Calculated properties

the 4H polytype of SiC (P6₃mc) with selenium substituted for 2.78% of its silicon atoms (1.3×10²¹ dopants per cm³) (periodic array of neutral dopants, site beside 4 C (quasi-cubic), at the undoped r2SCAN lattice, site symmetry 3m, no spin-orbit coupling) was studied in r2SCAN (remark: not checked against measurements; another form is close in energy, and other methods may prefer it), where its shift of the valence band edge on doping (aligned at the host's cores) equals -0.052 eV, its spectral weight kept by the valence band edge equals 98 %, its share of the valence band edge on Se equals 0.5 %, its shift of the conduction band edge on doping (aligned at the host's cores) equals -0.103 eV, its spectral weight kept by the conduction band edge equals 86 % and its share of the conduction band edge on Se equals 14 %.